Simulation summary

## In4GaAsSb4 in R3m
SCAN results
remark: doubtful: it includes the strain energy of another functional's geometry
energy of formation: -0.18 eV per atom

## O in P42/mnm, at 3 GPa
DFT (LDA) results
volume: 11.9 Å³ per atom

## tetragonal BaIr2P2 in I4/mmm
rev-vdW-DF2 results
energy of formation: -0.86 eV per atom

## rhombohedral CLiNO in R-3
DFT (r2SCAN) results
lowest optical phonon at the zone centre (negative if imaginary): 89.98 cm⁻¹
mean electronic relative permittivity: 2.374
long-wavelength refractive index (mean over directions): 1.541
birefringence (extraordinary less ordinary index): 0.316